Compound, Space group, Case, Functional, Remark, Result
zinc-blende SiGe, F-43m, "interstitial H, an ordered alloy, charge 0, spin 1/2, about C3v symmetry, nucleus: Si with 4 Ge at 2.40 to 2.41 Å and 1 H at 2.54 Å, 5.92 Å from the atom with the most spin, mean of 3 alike", HSE06 hybrid DFT, this charge is never the stable one; probably depends on the cell's size; sensitive to the k-mesh, atomic spin population (Voronoi partitioning) 0.015 electrons; p contribution to the site's PAW-sphere spin magnetisation 0.007 electrons
interstitially incorporated Al in amorphous Si2N2O, -, "charge +3, Fermi level at the gap centre, ⟨lowest-energy site⟩ averaged over the simulation cells", r2SCAN meta-GGA, not checked against measurements; a learned potential made the glass; the guest binds to a flaw of the glass in some cells, formation energy in the Al-rich limit (bulk Al reference) 2.63 eV; solution energy relative to a free Al atom -0.96 eV
clean (-111) face of HfO2 in the monoclinic phase, -, "N atom (in C6H18HfN3; bonded to 2 C and Hf) of the adsorbed product of the step Hf(NMe2)4 → Hf(NMe2)3* + NMe2*, adsorbate coverage of 0.76 per nm²", r2SCAN ΔSCF on r2SCAN+rVV10 geometries, not checked against measurements; the product may have lower forms, N 1s core-level shift with respect to N bound to 2 C and Hf in gas-phase Hf(NMe2)4 0.01 eV; initial-state (IS) shift of the N 1s core-electron binding energy from that of N attached to 2 C and Hf in gaseous Hf[N(CH₃)₂]₄ 0.99 eV; ΔBE_final-state(N 1s) vs. N bonded to 2 C and Hf in Hf(NMe2)4(g) -0.98 eV
RuAl, "Pm-3m, no. 221", "free-standing 0.63 nm thick (110) film, thickness: 3 atomic layers, top-side adsorbate: ordered H at 7.9 atoms/nm², temperature: 300 K, transport direction: [001]", RPBE on rescaled r2SCAN geometries, not checked against measurements; functionals differ widely on its moments, ballistic conductance per width G/W at -0.2 eV relative to the Fermi level 9.01 G₀/nm; ballistic conductance per width G/W at -0.1 eV relative to the Fermi level 7.42 G₀/nm; ballistic conductance per width G/W at +0.1 eV relative to the Fermi level 8.83 G₀/nm; ballistic conductance per width G/W at +0.2 eV relative to the Fermi level 8.33 G₀/nm
surface product of Ru(tmm)(CO)3 + O-H* → O-Ru(CO)3(tmm·H)* on a-SiO2 with 4.1 OH sites per square nanometer, -, "reaction Ru(CO)3(tmm·H)* + H2 → Ru(CO)2(tmm·H)(H2)* + CO, lateral cell area: 1.45 nm²", r2SCAN+rVV10, one patch of a glass that a learned potential made; the slab has a lower form, Ru–H bond length of the newly formed bond in the product 1.80 Å
aqueous cleavage of the Si-O bond of Si(OH)2-O in the ring Si(OH)2O(Si(OH)2O) (a cluster model of strained SiO2) by OH⁻, -, "associative pathway, 3 additional explicit waters, etchant concentration 1 mol/L", ωB97M-V/SMD//B3LYP-D4, this method missed its lab check, "gas-phase electronic contribution to ΔG‡ at 25 °C 20.9 kJ/mol; solvation part of ΔG_act (continuum model, T = 25 °C) 34.0 kJ/mol; zero-point energy contribution to the Gibbs free energy of activation at 25 °C -13.3 kJ/mol; thermal contribution to the activation enthalpy (excluding zero-point energy) at 25 °C -2.9 kJ/mol; activation entropy term −TΔS‡ at 25 °C 5.6 kJ/mol"
*SiCl2 → *SiCl + *Cl on NbSi2(10-12) (Si-terminated), -, -, harmonic transition-state theory on optB88-vdW//rev-vdW-DF2, the same calculation in rev-vdW-DF2 missed its lab check on barriers, "log10 k_fwd (s⁻¹) at 200 °C 9.1; log10 k_fwd (s⁻¹) at 300 °C 9.7; log10 k_fwd (s⁻¹) at 400 °C 10.1; log₁₀(k_−1/s⁻¹), reverse step, per site with θ = 1 for each reacting adsorbate, T = 300 °C 3.7; log₁₀ of the surface reaction probability per collision from the gas phase at 300 °C 0.0"
Mo on W's site beside an adatom of H in free-standing monolayer 2H-WSe2, -, -, rev-vdW-DF2, "the same atoms are lower as another defect; a lower bound, as the guest's own compounds aren't counted; not checked against measurements", "neutral defect formation energy under W-rich conditions (Mo referenced to bcc Mo, H to H2 gas) 1.44 eV; neutral defect formation energy under Se-rich conditions (Mo referenced to bcc Mo, H to H2 gas) -0.04 eV"
bare amorphous InGaZnO4, -, "surface O atom (bonded to Ga and In, and to Al of the adsorbate; 0.2 Å below the adsorbate-free surface's top heavy atom) beside reacted AlMe3 (split into C2H6Al (on O and Zn) and CH3 (on In)), coverage 0.86 per nm²", r2SCAN+rVV10, "one small patch, and a learned potential made the glass; other products may be lower", d(O–Ga) 1.85 Å; d(O–In) 2.19 Å; substrate–adsorbate bond distance d(O–Al) 1.80 Å
clean Mo(110), -, "reaction C6H17N2Si* + H2O → SiMe2(NMe2)2 + OH* at a full inhibitor layer of bis(dimethylamino)dimethylsilane (bound by SiMe2(NMe2)2 → SiC6H17N2* + ½ H2; 2.0 per nm²), lateral cell area: 1.54 nm²", rev-vdW-DF2//r2SCAN+rVV10, r2SCAN+rVV10 missed its lab check on layers' densities and losses; other bonds change too, reaction energy from the separated reactants to the adsorbed products -0.79 eV; ΔE_rxn (separated reactants → separated products) 0.00 eV; desorption energy of the gaseous by-product 0.79 eV
the gas-phase dissociative ionization e⁻ + ZrCl(NH2) → Zr(NH2)⁺ + Cl + 2 e⁻, -, -, ωB97M-V//ωB97X-D3(BJ), not checked against measurements; a ground state's spin is unsure, 0 K thermochemical limit for the reaction 11.20 eV
vitreous Al2O3, -, "reaction Al-O + H2O → Al-OH + H-O of one molecule with one Al-O bond, one site selected for a low-lying transition state and product, d(Al–O) = 1.83 Å, ∠Al–O–Al = 118° and 148° involving this bond, attacked Al with 5 O neighbors, leaving O with 3 Al", r2SCAN+rVV10, a learned potential made the glass; other bonds change too; includes a lasting rearrangement of the glass, ZPE(pre-reaction complex) − ZPE(free molecule) − ZPE(empty glass) 0.13 eV; ZPE(TS) − ZPE(free gas) − ZPE(empty glass) 0.10 eV; zero-point vibrational energy correction to the reaction energy (isolated molecule and bare glass as reactants) 0.09 eV
"dimerized silicon (100)-(2×1) whose dimers each carry one hydrogen atom and one OH group, the latter always on the same side of the row", -, "reaction O-H* + SiCl4 → O-SiCl3* + HCl (first ligand exchange), periodic cell with a 1.18 nm² cross section", r2SCAN+rVV10, -, saddle-point distance R(H···Cl) of the bond formed in the reaction 1.89 Å; saddle-point distance R(Si···O) of the bond formed in the reaction 1.74 Å; TS bond length of the scissile O-H bond 1.01 Å; TS bond length of the scissile Si-Cl bond 2.48 Å
F⁻-induced Ge–O bond scission in the GeO2 model cluster Ge(OH)2F-OGe(OH)3 in water, -, "associative pathway, 3 additional explicit waters, etchant concentration 1 mol/L", B3LYP-D4/C-PCM, this method missed its lab check, free-energy increase ΔG at 25 °C between the two states identified by ωB97M-V as setting the barrier 55.5 kJ/mol
gaseous GeH2(NCMe), -, name: (acetonitrile)dihydridogermanium, ωB97M-V//ωB97X-D3(BJ), -, Ge 4p contribution to the orbital from which the electron is removed in vertical ionisation 58 %; Ge 4s contribution to the orbital from which the electron is removed in vertical ionisation 20 %; H 1s contribution to the orbital from which the electron is removed in vertical ionisation 16 %; root-mean-square radius of the orbital emptied on vertical ionisation 1.7 Å
cubic In2O3, -, "interstitial fluorine atom (F_{i}), charge 0, spin 1/2, about C1 symmetry, nucleus: In with 6 O at 2.10 to 2.23 Å, 2.11 Å from the atom with the most spin", DD-PBE0 on HSE06 geometries, -, indium-115 quadrupole coupling constant eQV_zz/h 144 MHz; atomic spin population (Voronoi partitioning) -0.005 electrons
amorphous oxide with a metal composition of In:Ga:Zn = 1:3:2, -, "In atom (neighbours O at 2.10, 2.10, 2.23, 2.24, 2.40 and 2.44 Å; nearest metal Ga at 3.07 Å; 3.75 Å from the defect) at an O vacancy (charge +1; the missing O was bonded to 1 In and 3 Ga; nearest metals Ga at 1.6 Å, Ga at 1.8 Å, Ga at 2.3 Å, In at 2.4 Å and Ga at 3.2 Å)", LAK on r2SCAN geometries, not checked against measurements; a learned potential made the glass; the isotropic part lacks core polarization; this form is never the stable one in HSE06, ¹¹⁵In hyperfine tensor average (Axx + Ayy + Azz)/3 41.7 MHz; ¹¹⁵In hyperfine coupling tensor principal component (smallest in magnitude) 40.9 MHz; ¹¹⁵In HFCC (intermediate-magnitude principal component) 41.0 MHz; principal value of A(¹¹⁵In) with the largest magnitude 43.0 MHz
gaseous MnBr(CO)4⁻, -, "doublet, anion of: bromotetracarbonylmanganese", ωB97X-D3(BJ), -, largest C–Mn–C bond angle 175 degrees
one Hf atom filling a monovacancy 1.8 Å beneath the Cu(100) surface, -, -, r2SCAN+rVV10 on rescaled rev-vdW-DF2 geometries, the same calculation in rev-vdW-DF2 missed its lab check on pure metals, "formation energy of substitutional Hf on the Cu site (referenced to the elemental solids) 0.16 eV; solute segregation energy (zero at the corresponding site 5.4 Å deep, negative where this site is more stable) -0.13 eV"
N_O in amorphous In-Zn oxide (In:Zn = 2:1), -, average over sites, HSE06 (relaxed in HSE06), "a learned potential made the glass; not checked against measurements, and a related check on crystals missed", defect correlation energy U_eff -0.29 eV
gaseous ethylene glycol, -, "O atom (bonded to H and C; O-C 1.42 Å), isolated-molecule calculation", RPBE ΔSCF on r2SCAN+rVV10 geometries, -, "O 1s core ionization energy (vacuum-level reference, calibrated using one measured peak) 538.59 eV; ΔBE(O 1s) vs. gas-phase H2O (reference O bonded to 2 H) -1.31 eV"
*SiH3Br → *SiH2Br + *H on Mo3Si(110) (Si-terminated), -, -, r2SCAN+rVV10//rev-vdW-DF2, the same calculation in rev-vdW-DF2 missed its lab check; it probably has a faster way to split; the top lies below the separated reactants or products, activation energy from the adsorbed reactant 0.19 eV; transition-state energy relative to the gas-phase reactant -1.55 eV
gaseous AlF3(SMe2), -, name: (dimethyl sulfide)trifluoroaluminium, CCSD(T)//ωB97X-D3(BJ), not checked against measurements, vertical IE 11.22 eV; adiabatic ionisation potential (AIP) for forming the cation as weakly bound fragments 9.59 eV; adiabatic electron affinity (AEA) with the anion as a loose complex of fragments 0.94 eV; VDE of the anionic complex of weakly interacting fragments 4.68 eV
bare Ru(0001), -, "reaction Si(nBu)(OH)3 → C4H11O3Si* + H* (by O-H scission; Si(nBu)(OH)3 = butyltrihydroxysilane), 1.01 nm² cell, gas at 10 Pa", transition-state theory on rev-vdW-DF2//r2SCAN+rVV10, this method missed its lab check on sticking probabilities; assumes that the H is carried off; with estimated vibrations, "log10 of the net rate per site in s⁻¹ at 150 °C, ignoring competing reactions 4.3; log10 of the net rate per site in s⁻¹ at 250 °C, ignoring competing reactions 4.3; log10 of the net rate per site in s⁻¹ at 350 °C, ignoring competing reactions 4.3; log10 of the net rate per site in s⁻¹ at 450 °C, ignoring competing reactions 4.2"
W5Si3, "I4/mcm, no. 140", "jump of one host W atom into a neighboring W vacancy, W(4b) → W(4b) jump between equivalent sites, d = 2.47 Å, fractional displacement (0, 0, -0.5)", PBEsol + a wind-force scattering model, the same calculation in r2SCAN missed its lab check; its sign is often wrong in transition metals, "electron-wind parameter K = ρZ_wind for I ∥ jump vector, counted negative when the wind drives the atom along the electron flow -174 micro-ohm cm"
gaseous Mo((CH3)3CN)2(N(CH3)2)(SiH3), -, -, ωB97X-D3(BJ), -, dipole moment μ 2.65 D
polar orthorhombic Hf0.5Zr0.5O2 (space group Pca2_1) with 6.25% of the cations replaced by Lu and 6.25% by Ta, -, "zero stress, single Hf14Zr14Lu2Ta2O64 SQS, homogeneous polarization switching via Pbcm, O ions crossing the cation planes", r2SCAN+rVV10, -, saddle-point volume per cation site 32.72 Å³; computed band-gap energy (at the transition state) 4.2 eV
additional ruthenium atom in an amorphous Si-rich SiN:H matrix with 13 atomic percent hydrogen, -, "charge -1, Fermi level at the gap centre, ⟨lowest-energy site⟩ averaged over the simulation cells", HSE06 on r2SCAN geometries, not checked against measurements; the glass is a bond-switching model, solution energy relative to a free Ru atom -3.95 eV
CHCHCHCHC adsorbed on CsCl-type RuSi(110) with Ru/Si termination, -, -, rev-vdW-DF2, the surface itself rearranges, net adsorbate charge (Bader partitioning of the electron density) -1.84 e; work function shift on adsorption at 1 adsorbate per 0.97 nm² -0.49 eV; highest adsorbate normal-mode frequency (harmonic approximation) 3067 cm-1
gas-phase dissociative ionization e⁻ + Si(OH)3(OEt) → Si(OH)3⁺ + OEt + 2 e⁻, -, -, PBE0-D3(BJ)//ωB97X-D3(BJ), not checked against measurements; a structure keeps a stray imaginary mode, 0 K thermochemical limit for the reaction 11.79 eV
gas-phase reaction TiCl(OH)3 → TiCl(OH)2 + OH, -, -, a collision-limit estimate on ωB97M(2)//PBE0-D3(BJ), not checked against measurements, log₁₀ of the upper-bound high-pressure-limit rate coefficient in s⁻¹ at 200 °C -29.3; log₁₀ of the upper-bound high-pressure-limit rate coefficient in s⁻¹ at 300 °C -21.0; log₁₀ of the upper-bound high-pressure-limit rate coefficient in s⁻¹ at 400 °C -15.2
amorphous oxide with a metal composition of In:Ga:Zn = 1:3:6, -, "Ga atom (neighbours O at 1.83, 1.85 and 1.86 Å; nearest metal Zn at 2.88 Å; 1.85 Å from the defect) with the most spin in its sphere at an O vacancy (charge +1; the missing O was bonded to 1 In, 1 Ga and 2 Zn; nearest metals Ga at 1.9 Å, Zn at 2.0 Å, Zn at 2.3 Å, In at 2.8 Å and Ga at 3.5 Å)", LAK on r2SCAN geometries, a learned potential made the glass; this form is never the stable one in HSE06, s contribution to the local spin moment in the PAW sphere 0.053 electrons; p spin population ρp inside the atom's PAW sphere 0.074 electrons; d-orbital spin population in the atom's PAW sphere 0.012 electrons